* Σ3(111) grain boundary in Cu, second form, with C for its roomy atom and its tight atom taken out, in a 5-fold cell: LDA (SIESTA, unrelaxed, basis: single-ζ polarised, mesh ang: 24, reach ang: 9, transmission mesh ang: 90) specific resistance 0.454 fΩ m²
* Ru (20-23) grain boundary with O segregated to interstitial sites 1 and 2: LDA (CP2K, on a learned potential's structure) specific resistance 0.964 fΩ m²
* a Σ5(210) grain boundary in Mo: LDA (SIESTA, unrelaxed, basis: double-ζ polarised, mesh ang: 28, reach ang: 12, transmission mesh ang: 130) specific resistance 0.8 fΩ m²
* Cu Σ17(410) GB + one Cu vacancy (roomy site): r2SCAN (CP2K, on a learned potential's structure, mesh ang: 28, transmission mesh ang: 130) specific resistance 0.264 fΩ m²
* a (10-14) grain boundary in Ru, second form, with C in hole 2: LDA (CP2K, unrelaxed, basis: double-ζ polarised, grid ry: 600, mesh ang: 28, reach ang: 12, transmission mesh ang: 130) specific resistance 0.425 fΩ m²
* Σ9(221) grain boundary in Cu with O at interstitial site 1: r2SCAN (CP2K, on a learned potential's structure, mesh ang: 28, transmission mesh ang: 130) specific resistance 0.819 fΩ m²
* (20-23) ruthenium grain boundary with the atom at the spacious site removed: LDA (CP2K, on a learned potential's structure, grid ry: 600, mesh ang: 28, transmission mesh ang: 130) specific resistance 0.652 fΩ m²
* Σ5(310) grain boundary in molybdenum with sulfur atoms occupying interstices 1 and 2: LDA (CP2K, on a learned potential's structure) specific resistance 1.845 fΩ m²